Calculated properties

Crystal  Symmetry  Theory  Calculated least direct gap [eV]  Calculated band gap with spin-orbit coupling [eV]
KScSe₂  R3̄m  HSE06 hybrid DFT  3.11  2.17